{"formula": "hafnium digermanide (HfGe2)", "sg": "P6222, hexagonal", "xc": "DFT-PBEsol", "minimum optical phonon frequency ω_min at the Γ point (imaginary modes negative) [cm^-1]": 82.29}
{"formula": "SrLaPSe", "sg": "R3m", "case": "+1.6% biaxial strain in the (0001) plane", "xc": "DFT-PBEsol", "strain energy per atom [meV per atom]": 4.569, "average in-plane normal stress (+ tensile, − compressive) [GPa]": 1.587}